{"formula": "tetragonal NiMgSc2", "sg": "P4/mmm", "xc": "r2SCAN", "11 component of the elastic stiffness tensor in Voigt notation [GPa]": 134, "12 component of the elastic stiffness tensor in Voigt notation [GPa]": 32.3, "13 component of the elastic stiffness tensor in Voigt notation [GPa]": 54.0, "33 component of the elastic stiffness tensor in Voigt notation [GPa]": 66.9, "44 component of the elastic stiffness tensor in Voigt notation [GPa]": 49.0, "66 component of the elastic stiffness tensor in Voigt notation [GPa]": 22.5}
{"formula": "tetragonal Fe2LaBa2O7", "sg": "I4/mmm", "xc": "r2SCAN+U", "11 component of the elastic stiffness tensor in Voigt notation [GPa]": 222, "12 component of the elastic stiffness tensor in Voigt notation [GPa]": 99.4, "13 component of the elastic stiffness tensor in Voigt notation [GPa]": 84.8, "33 component of the elastic stiffness tensor in Voigt notation [GPa]": 206, "44 component of the elastic stiffness tensor in Voigt notation [GPa]": 55.0, "66 component of the elastic stiffness tensor in Voigt notation [GPa]": 92.9}